Simulation summary

formula  space group  case  theory  remark  result
CsAcS2  R3m, rhombohedral  (11-20) surface, 4.4 Å film  HSE06 hybrid DFT  -  valence band maximum below the vacuum level 5.02 eV
TaSi6C7  R3m, rhombohedral  nitrogen dopant on a carbon site (site 2 of 7), 4.76% N  GFN1-xTB (tight binding)  doubtful: the average over energy may be far from the value at the Fermi level itself, and can even change the other way  DOS near E_F (about ±0.4 eV) 0.188 states/eV per atom
Ga5PAs2Sb2  I-4m2  -  SevenNet-0 (machine-learned potential)  -  bulk modulus 50 GPa
orthorhombic PtSi  Pnma, orthorhombic  -  DFT (PBEsol)  -  DOS near E_F (about ±0.2 eV) 0.235 states/eV per atom
Ag2Ga3Al6  R-3m, rhombohedral  cadmium dopant on a gallium site (site 1 of 2), 1 in 12  DFT (PBEsol)  -  substitution energy 0.35 eV
La2Pd3ZnSn4  C222  Pt substituting for Pd (5-fold site), 1 in 9  PET-OMAD-S (machine-learned potential)  -  substitution energy -0.23 eV
HgNO3I  Pnma, orthorhombic  freestanding sheet, 2 layers  HSE06+D3  -  calculated smallest valence-to-conduction band gap at the same k-point 3.824 eV
NaBiZr2O6  C2/m  neutral O vacancy (3-fold site), 30-atom cell, from the pure elements  HSE06 hybrid DFT  -  formation energy E_f 4.27 eV